{"formula": "aqueous Al-P scission with HBr as the etching species (Al(OH)2(H2O)-PH2 cluster for AlP)", "case": "3 further explicit waters, etchant at 1 mol/L, its parts already together, a path on which the metal first binds the new group", "xc": "ωB97M-V/SMD//B3LYP-D4", "remark": "this method missed its lab check; includes the metal's uptake of water; the metal may hold too few waters", "electronic energy of the reactant complex relative to the isolated reactants [kJ/mol]": -80.6, "ΔE_TS1 for H transfer vs. separated reactants [kJ/mol]": -31.4, "electronic energy of the first intermediate relative to the separated reactants (with the bond whole and no new group other than water on the metal) [kJ/mol]": -136.7, "electronic energy of transition state 2, where the aluminum–bromine bond forms, relative to infinitely separated reactants [kJ/mol]": -104.3, "electronic energy change from separated reactants to the second intermediate, in which the metal has gained a ligand other than water and the bond is still intact [kJ/mol]": -116.6, "relative electronic energy of TS3 (Al-P scission, separated reactants set to zero) [kJ/mol]": -115.9}
{"formula": "the aqueous cleavage of the Si-Ge bond of SiH3-GeH3 (a cluster model of SiGe) by F⁻ with NH4⁺", "case": "3 further explicit waters, etchant at 1 mol/L, its parts already together, associative path", "xc": "ωB97M-V/SMD//B3LYP-D4", "remark": "this method missed its lab check", "electronic energy of the reactant complex relative to the isolated reactants [kJ/mol]": -22.4, "electronic energy of the first transition state (Si-F bond formation) relative to the separated reactants [kJ/mol]": 11.4, "relative electronic energy of the first intermediate (adduct, separated reactants = 0) [kJ/mol]": -10.2, "electronic energy of the post-cleavage intermediate Int2 (new ligand on the central atom) relative to the separated-reactant asymptote [kJ/mol]": 10.2, "relative electronic energy of intermediate 3 (bond cleaved, new group bound to the central atom) vs. separated reactants [kJ/mol]": 8.6, "ΔEel(TS4, H transfer) vs. separated reactants [kJ/mol]": 29.2}
{"formula": "cleavage of the Ge–O bond of GeH3-OH by HF in the presence of H3O⁺ in water", "case": "3 further explicit waters, etchant at 1 mol/L, its parts already together, associative path", "xc": "ωB97M-V/SMD//B3LYP-D4", "remark": "this method missed its lab check", "electronic energy of the reactant complex relative to the isolated reactants [kJ/mol]": -38.0}
{"formula": "two-HF pathway for Si–O cleavage in the Si(OH)F2-OSiH3 model of SiO2 in aqueous solution", "case": "3 further explicit waters, etchant at 1 mol/L, its parts already together, associative path", "xc": "ωB97M-V/SMD//B3LYP-D4", "remark": "this method missed its lab check", "electronic energy of the reactant complex relative to the isolated reactants [kJ/mol]": -34.3}
{"formula": "H2O2-mediated Ga-N cleavage of cluster Ga(OH)F(H2O)-NHGa(OH)2(H2O) (modelling GaN) in aqueous solution, O-O bond kept", "case": "3 further explicit waters, etchant at 1 mol/L, a path on which the metal first binds the new group", "xc": "ωB97M-V/SMD//B3LYP-D4", "remark": "this method missed its lab check; includes the metal's uptake of water; the metal may hold too few waters; forms with a further bridge, which can be much lower, were left out", "electronic energy of the reactant complex relative to the isolated reactants [kJ/mol]": -85.2, "electronic energy of TS1 (Ga–O bond formation and H transfer) relative to the separated reactants [kJ/mol]": -31.7, "electronic energy, with respect to the isolated reactants, of the intermediate with the bond unbroken and a new group other than H2O bound to the metal centre [kJ/mol]": -70.1, "electronic energy of TS2 (Ga-N bond cleavage) relative to the separated reactants [kJ/mol]": -17.5, "Eel(product complex) − Eel(separated reactants) [kJ/mol]": -77.1}
{"formula": "acid hydrolysis of the Si–O bond in the low-k organosilicate cluster model Si(CH3)2(OH)-OH by aqueous H3O⁺", "case": "3 further explicit waters, etchant at 1 mol/L, associative path", "xc": "ωB97M-V/SMD//B3LYP-D4", "remark": "this method missed its lab check; probably too high, as the hydronium must stay beside the bond", "electronic energy of the reactant complex relative to the isolated reactants [kJ/mol]": -37.9, "electronic energy of TS1 (Si–O bond formation and H transfer) relative to the separated reactants [kJ/mol]": 8.7, "electronic energy change on forming the intermediate adduct from the isolated reactants [kJ/mol]": -2.0, "relative electronic energy of transition state 2 (Si-O scission and H transfer, separated reactants as zero) [kJ/mol]": 8.7, "Eel(product complex) − Eel(separated reactants) [kJ/mol]": -37.8}
{"formula": "the aqueous oxidation of the Si-Ge bond of SiH2(GeH3)-GeH3 (a cluster model of SiGe) by H2O2", "case": "6 further explicit waters, etchant at 1 mol/L, multistep oxidation", "xc": "ωB97M-V/SMD//B3LYP-D4", "remark": "this method missed its lab check", "electronic energy of the reactant complex relative to the isolated reactants [kJ/mol]": -21.5, "electronic energy of TS1 (Si–O bond formation and H transfer) relative to the separated reactants [kJ/mol]": 43.6, "electronic energy change on forming the intermediate adduct from the isolated reactants [kJ/mol]": 41.3, "electronic energy of the second transition state relative to the separated reactants (Ge-O forms, Si-Ge breaks, O-O breaks and 3 H transfers) [kJ/mol]": 76.3}
{"formula": "aqueous cleavage of the Ti-N bond of Ti(OOH)(OH)2-NHTi(OH)3 (a cluster model of titanium nitride in peroxide) by H3PO4", "case": "3 further explicit waters, etchant at 1 mol/L, a path on which the metal first binds the new group", "xc": "ωB97M-V/SMD//B3LYP-D4", "remark": "this method missed its lab check; includes the metal's uptake of water; the metal may hold too few waters; forms with a further bridge, which can be much lower, were left out", "electronic energy of the reactant complex relative to the isolated reactants [kJ/mol]": -140.7, "electronic energy of the first transition state (Ti-O bond formation) relative to the separated reactants [kJ/mol]": -111.1, "electronic energy, with respect to the isolated reactants, of the intermediate with the bond unbroken and a new group other than H2O bound to the metal centre [kJ/mol]": -132.2, "relative electronic energy of transition state 2 (Ti-N scission and H transfer, separated reactants as zero) [kJ/mol]": -93.5, "Eel(product complex) − Eel(separated reactants) [kJ/mol]": -238.6}
{"formula": "aqueous cleavage of the Si-O bond of Si(OH)3-OB(OH)3⁻ (a cluster model of borosilicate glass) by OH⁻ with N(CH3)4⁺", "case": "3 further explicit waters, etchant at 1 mol/L, its parts already together, associative path", "xc": "ωB97M-V/SMD//B3LYP-D4", "remark": "this method missed its lab check", "electronic energy of the reactant complex relative to the isolated reactants [kJ/mol]": -84.0, "electronic energy of TS1 (Si–O bond formation and H transfer) relative to the separated reactants [kJ/mol]": -31.3, "electronic energy change on forming the intermediate adduct from the isolated reactants [kJ/mol]": -59.5, "relative electronic energy of transition state 2 (Si-O scission and H transfer, separated reactants as zero) [kJ/mol]": -30.8, "Eel(product complex) − Eel(separated reactants) [kJ/mol]": -85.9}
{"formula": "HF2⁻-mediated Ta–O bond scission in the Ta2O5 model cluster TaO(OH)2-OTaO(OH)2 in water", "case": "1 further explicit water, etchant at 1 mol/L, a path on which the metal first binds the new group", "xc": "ωB97M-V/SMD//B3LYP-D4", "remark": "this method missed its lab check; includes the metal's uptake of water; the metal may hold too few waters; with so few waters the separated reactants lie too high, so the etchant seems too reactive; forms with a further bridge, which can be much lower, were left out", "electronic energy of the reactant complex relative to the isolated reactants [kJ/mol]": -81.7, "electronic energy of the first transition state (Ta-F bond formation) relative to the separated reactants [kJ/mol]": -74.3, "ΔE_elec(separated reactants → IM1, bond unbroken, new metal-bound group other than H2O) [kJ/mol]": -146.4, "TS2 electronic energy relative to the reactant asymptote, Ta-F formation with H transfer [kJ/mol]": -126.4, "electronic energy change from separated reactants to the second intermediate, in which the metal has gained a ligand other than water and the bond is still intact [kJ/mol]": -207.6, "relative electronic energy of TS3 (Ta-O scission, separated reactants set to zero) [kJ/mol]": -148.6}
{"formula": "oxidation of the Zn–Se bond in the ZnSe cluster model Zn(OH)(H2O)2-SeH by Br2 in aqueous solution", "case": "3 further explicit waters, etchant at 1 mol/L, multistep oxidation", "xc": "ωB97M-V/SMD//B3LYP-D4", "remark": "this method missed its lab check; includes the metal's uptake of water; the metal may hold too few waters", "electronic energy of the reactant complex relative to the isolated reactants [kJ/mol]": -69.1, "electronic energy of the first transition state (Se-Br bond formation) relative to the separated reactants [kJ/mol]": -64.3, "electronic energy of the intermediate relative to the separated reactants (with the bond whole and no new group other than water on the metal) [kJ/mol]": -130.7, "electronic energy of the second transition state relative to the separated reactants (Zn-Se breaks and Br-Br breaks) [kJ/mol]": -141.1, "Eel(product complex) − Eel(separated reactants) [kJ/mol]": -196.3}
{"formula": "aqueous oxidation of the Si-P bond of SiH2(OH)-PH2 (a cluster model of phosphorus-doped silicon) by peracetic acid with HF", "case": "3 further explicit waters, etchant at 1 mol/L, its parts already together, multistep oxidation", "xc": "ωB97M-V/SMD//B3LYP-D4", "remark": "this method missed its lab check", "electronic energy of the reactant complex relative to the isolated reactants [kJ/mol]": -34.9, "electronic energy of TS1 (Si–O bond formation and H transfer) relative to the separated reactants [kJ/mol]": 11.8, "electronic energy change on forming the intermediate adduct from the isolated reactants [kJ/mol]": 11.1, "electronic energy of the second transition state relative to the separated reactants (P-O forms, Si-P breaks, O-O breaks and 2 H transfers) [kJ/mol]": 37.1, "Eel(product complex) − Eel(separated reactants) [kJ/mol]": -476.7}